First-principles data

HSE06 gives an Irᵢ center in 4H-silicon carbide (4H polytype, charge +2, spin 1/2, about Cs symmetry, nucleus: Si with 4 C at 1.85 to 1.94 Å, 2.68 Å from the atom with the most spin) (remark: this charge is never the stable one; sensitive to the k-mesh) a net spin on the atom (in its Voronoi cell) of 0.007 electrons, a net s spin on the atom (in its PAW sphere) of 0.003 electrons and a net p spin on the atom (in its PAW sphere) of 0.003 electrons.
HSE06 gives the N_O-Mg_Hf complex in monoclinic hafnium oxide (charge 0, spin 1/2, on the O site with 3 Hf at a mean 2.08 Å, about C1 symmetry, nucleus: Hf with 7 O at 2.05 to 2.25 Å, 3.02 Å from the atom with the most spin) a net spin on the atom (in its Voronoi cell) of 0.007 electrons, a net s spin on the atom (in its PAW sphere) of 0.001 electrons, a net p spin on the atom (in its PAW sphere) of 0.001 electrons and a net d spin on the atom (in its PAW sphere) of 0.006 electrons.